Within PBEsol, a random distribution of Mg on the Ru sublattice of AlRu (Pm-3m, No. 221) (2.8 defects per 100 lattice sites, i.e. 6% of the Ru sublattice) is found to have a density of states at the Fermi level of 0.74 states/(eV atom).
Within optB88-vdW//rev-vdW-DF2, IrCl(CO)3 on Ir(111) with 5.8 preadsorbed NH per nm² (A = 1.03 nm²) (remark: the same calculation in rev-vdW-DF2 missed its lab check on clean surfaces; a bond is so stretched that an adsorbate may be little more than its pieces; the layer rearranges into a higher form than its reference, and a lower one may exist; it may split as it lands) is found to have a change in adsorption energy from the clean surface (positive if weaker) of 0.46 eV.
the aqueous cleavage of the Si-N bond of Si(OSiH3)2(NH2)-NHSiH3 (a cluster model of silicon oxynitride) by HF with H3PO4 (3 further explicit waters, etchant at 1 mol/L, its parts already together, associative path) was studied in PBE0-D3(BJ)/SMD//B3LYP-D4 (remark: this method missed its lab check), where its Gibbs energy of the seventh transition state relative to the separated reactants (Si-N breaks, 25 °C) equals -14.1 kJ/mol and its Gibbs energy of the product complex relative to the separated reactants (25 °C) equals -74.0 kJ/mol.
Within HISS, Si-site Cu (Cu_Si) in zincblende SiC (total magnetic moment 2 μB for q = +1 and 3 μB for q = 0) (remark: the spin is unsure; such values missed their lab check) is found to have an emission width at 0 K (electron capture at charge +1) of 0.32 eV.
B_i diffusion in Ti2N (P4_2/mnm, No. 136) (slowest axis, ∥ (001) plane) was studied in r²SCAN+rVV10 + harmonic transition-state theory on rescaled r²SCAN geometries and vibrations (remark: not checked against measurements; one saddle of the network is mostly a move of host atoms, with an assumed prefactor), where its log10 of the diffusivity in m²/s (100 °C) equals -44.3, its log10 of the diffusivity in m²/s (400 °C) equals -27.9, its log10 of the diffusivity in m²/s (800 °C) equals -20.3, its activation energy of diffusion (Arrhenius slope at 400 °C) equals 2.72 eV and its log10 of the diffusion prefactor D0 in m²/s (400 °C) equals -7.5.
A vacancy of Sn in rutile SnO2 (P42/mnm) (net spin 2 μB at charge -2 and 1 μB at charge -3) was studied in HISS (remark: one charge is never the lowest (negative U); from an extrapolated curve; such barriers missed their lab check, and real ones can be far lower), where its classical capture barrier from the configuration-coordinate curves (hole capture at charge -3) equals 0.48 eV.
the product complex of the gas-phase ligand exchange PtF6 + SiH3N(CH3)2 → Pt(N(CH3)2)F5 + SiH3F (triplet multiplicity) was studied in PW6B95-D3(BJ)//ωB97X-D3(BJ) (remark: not checked against measurements; strong spin-orbit coupling is left out), where its enthalpy at 298 K relative to the separated reactants equals -400.9 kJ/mol.
Cleavage along a (111) plane doped with Y at Rh sites in Rh (Fm-3m, No. 225) (yttrium sheet concentration 4.0/nm², equivalent to 1 in every 4 primitive planar cells, neutral supercell, split at an interlayer distance of 2.19 Å) was studied in r2SCAN (remark: r2SCAN probably overstates the clean faces' magnetism), where its largest atomic magnetic moment (at a rigid opening of 2.2 Å) equals 0.45 μB and its largest atomic magnetic moment (rigidly separated, far apart) equals 0.48 μB.
Within DD-RSH-CAM, vanadium (V, which isn't a vacancy) on Nb's site in ferroelectric LiNbO3 (R3c) (remark: less sure for a partly filled d or f shell; this method missed its lab check) is found to have a transition level above valence band (0/-1) of 3.22 eV, a transition level below conduction band (0/-1) of 2.98 eV, a transition level above valence band (-1/-2) of 3.59 eV, a transition level below conduction band (-1/-2) of 2.61 eV, a transition level above valence band (-2/-3) of 5.40 eV and a transition level below conduction band (-2/-3) of 0.79 eV.
Within r²SCAN ΔSCF on HSE06 geometries, an O atom (bonded to 2 Si at 1.62 to 1.63 Å with an angle of 129°; 4.1 Å from the defect's centre; 2.1 Å into the amorphous SiO2 from the interface) at an O dangling bond (backed by one Si) with added CH3 (charge 0; 4.8 Å into the amorphous SiO2 from the interface) in a stack of SiO2 on (001)-oriented Si (remark: atoms' shifts narrowly missed their lab check; one small model of the interface) is found to have a core-level O 1s binding-energy shift (relative to the same atom without the defect) of -0.33 eV.
Hf-site Rh (Rh_Hf) in baddeleyite-type HfO2 (charge 0, spin 1/2, about C1 symmetry, nucleus: O with 3 Hf at 2.08 to 2.13 Å, 2.67 Å from the atom with the most spin) was studied in HSE06, where its principal ¹⁷O hyperfine value (smallest in size) equals -9.02 MHz, its principal ¹⁷O hyperfine value (middle in size) equals -9.13 MHz, its principal ¹⁷O hyperfine value (largest in size) equals -40.2 MHz and its core-polarization part of the isotropic ¹⁷O hyperfine coupling equals 8.41 MHz.
Within HSE06 on r²SCAN geometries, an extra Mo atom in amorphous SrTiO3 (charge +5, Fermi level at mid-gap, mean over cells' lowest sites) (remark: not checked against measurements; a learned potential made the glass) is found to have a solution energy (against a free Mo atom) of -6.41 eV.